DFT results

Crystal & Space group & Theory & Remark & Mean electron effective mass [m_e] \\
\hline
Sc$_{3}$Ga$_{3}$WO$_{12}$ & R3 & PBE & doubtful & 3.21 \\